Calculated properties

Calculations on tetragonal SnSbO4 (I-4m2) with optB88-vdW yield a calculated band gap of 0.00 eV.

Calculations on HfMnCoPt (Pmmm) (+1% biaxial strain in the (001) plane) with PBEsol yield a magnetic moment per atom of 0.95 μB/atom.

With TASK, we obtain for monoclinic C5H8NO3PS (P21/c) (3 GPa) a directionally averaged hole effective mass (harmonic mean) of 3.999 m_e.

With CHGNet 0.3.0 (machine-learned potential), we obtain for BaCoZnAl (R3m) (+3% biaxial strain in the (11-20) plane) a volume per atom of 24.0 Å³ per atom.

Calculations on tetragonal CaIr2Sn7 (I4/mmm) with MACE-MPA-0 (machine-learned potential) yield a formation enthalpy of -0.30 eV/atom.

Calculations on trigonal AgBi2 (P-3m1) (lattice fixed to that of HgBi2) with PBEsol yield a near-Fermi-level density of states (DOS, window half-width ≈ 0.2 eV) of 0.621 states/eV per atom.

With HSE06, we obtain for rhombohedral Zr2Mo2CrC5 (R3m) (-2% uniaxial strain parallel to [0001]) (remark: doubtful: the average over energy may be far from the value at the Fermi level itself, and can even change the other way) a near-Fermi-level density of states (DOS, window half-width ≈ 0.2 eV) of 0.168 states/eV per atom.

With r²SCAN, we obtain for monoclinic Ag2HfS2Se (C2/m) (remark: doubtful) an electron band mass of 2.33 m_e.

With r²SCAN, we obtain for orthorhombic Cr2CN (Pmma) a mass density of 6.600 g/cm³ and a mean distance to the closest neighbouring atom of 2.025 Å.

Calculations on Ga8AsP3Sb4 (C2) with PET-OMAD-S (machine-learned potential) yield an elastic Debye temperature θD of 301.4 K.

Calculations on triclinic CsAgAu2Se2 (P-1) with SevenNet-l3i5 (machine-learned potential) yield a ΔE relative to the C2/m ordered structure (67% unlike pairs) of -0.001 meV atom⁻¹.

Calculations on orthorhombic germyl chloride (Cmc21) (ε_biax = +1% in the (001) plane) with r2SCAN+D3(BJ) yield a calculated direct gap Eg,dir of 5.331 eV.

Calculations on triclinic CuInSnTeSe3 (P1) (+2.4% uniaxial strain parallel to [010]) with PBEsol yield a strain-induced change in total energy of 1.230 meV atom⁻¹ and a σ (uniaxial, tension positive) of 0.667 GPa.

With PBEsol, we obtain for Ta2Ni3 (P4/nmm) (+0.5% biaxial strain in the (001) plane) a volume per atom of 13.4 Å³ per atom.

Calculations on monoclinic TiAu6Sn (C2/m) with PBEsol yield a near-Fermi-level density of states (DOS, window half-width ≈ 0.2 eV) of 0.486 states/eV per atom.

Calculations on K2OsBr6 (Fm-3m) (+2% uniaxial strain along [111], other dimensions held) with MACE-MPA-0 (machine-learned potential) yield a strain-induced change in total energy of 0.660 meV atom⁻¹ and a σ (uniaxial, tension positive) of 0.303 GPa.